Calculated properties

orthorhombic BiMgSbSr2 (space group #36) was studied in r2SCAN shifted to the HSE06 gap + SOC, where its theoretical E_onset − Eg equals 0.37 eV, its lowest photon energy with direct absorption coefficient α_dir ≥ 10 μm⁻¹ equals 2.08 eV, its coefficient of direct absorption for 589 nm light equals 11 per μm and its ideal PCE at 0.5 μm absorber thickness (direct transitions only) equals 21.4 %. tetragonal AuOSc2Ti (space group #123) was studied in r2SCAN meta-GGA, where its real part of the dielectric function at 633 nm equals 3.9 and its imaginary part of the dielectric function at 633 nm equals 20. orthorhombic Ca3PtZn2 (space group #62) was studied in r2SCAN meta-GGA, where its number of electrons in occupied 5d states per Pt atom equals 9.5, its occupied Pt 5d band centre relative to EF equals -3.33 eV, its number of electrons in occupied 3d states per Zn atom equals 10 and its occupied Zn 3d band centre relative to EF equals -7.40 eV. monoclinic Ga2Mg2Rh3 (space group #12) was studied in r2SCAN meta-GGA, where its avg. Bader charge (Mg) equals 1.59 e, its avg. Bader charge (Rh) equals -1.28 e and its avg. Bader charge (Ga) equals 0.33 e. tetragonal HPSrZn (space group #129) was studied in r2SCAN meta-GGA, where its in-plane electron effective mass m*ab equals 0.19 m_0 and its electron effective mass me* along the c direction equals 0.82 m_0. Within r2SCAN shifted to the HSE06 gap, tetragonal Mo2O8PmTl (space group #126) is found to have a refractive index n (λ → ∞) of 2.10, an ε_inf of 4.39, a real refractive index (589 nm) of 2.16, a Δn(λ → ∞) of 0.032, a refractive-index anisotropy at 589 nm of 0.037 and an Abbe value of 25. Within r2SCAN shifted to the HSE06 gap, CsTlCrO4 (space group P21/m) is found to have a principal refractive index at 589 nm (axis inclined 31° to c) of 2.05, a n(589 nm) at 18° from the a axis of 2.16 and a b-axis refractive index at 589 nm of 2.18. tetragonal BaLa2MgRu (space group #123) was studied in r2SCAN meta-GGA, where its width of the hyperbolic frequency range equals 0.00 eV and its average interband contribution to Im(ε) in the 800–2500 nm range equals 32. orthorhombic Au4Ga4Sr3 (space group #71) was studied in r2SCAN meta-GGA, where its B0 equals 63 GPa. orthorhombic F2HNa (space group #58) was studied in r2SCAN shifted to the HSE06 gap, where its lowest photon energy with direct absorption coefficient α_dir ≥ 1 μm⁻¹ equals 9.52 eV, its theoretical E_onset − Eg equals 0.02 eV, its lowest photon energy with direct absorption coefficient α_dir ≥ 10 μm⁻¹ equals 9.96 eV, its coefficient of direct absorption for 589 nm light equals 0.00 per μm and its ideal PCE at 0.5 μm absorber thickness (direct transitions only) equals 0.0 %. Within r2SCAN meta-GGA, Ga2Ti7O6 (space group C2/m) is found to have a (ρλ)_max (worst transport axis) of 92.7 ×10⁻¹⁶ Ω m². Within r2SCAN meta-GGA, tetragonal HfP2Pd7 (space group #139) is found to have a G-modulus of 59.7 GPa, an E-modulus of 161 GPa, a Poisson's ratio of 0.35, a calculated density of 10.6 g cm⁻³, a modulus of hydrostatic compression of 181 GPa and a universal anisotropy index (5G_V/GR + KV/KR − 6) of 0.14.